Simulation summary

## the aqueous cleavage of the Ge-H bond of Ge(GeH3)2F-H (a cluster model of germanium) by HF, 3 further explicit waters, etchant at 1 mol/L, associative path
LC-ωPBE-D3(BJ)/SMD//B3LYP-D4 results
remark: this method missed its lab check; in ωB97M-V/SMD it lies below a neighboring minimum, so is no barrier from that side
ΔG_TS1 vs. isolated reactants (Ge–F bond making plus 2 H transfers, T = 25 °C): 42.5 kJ/mol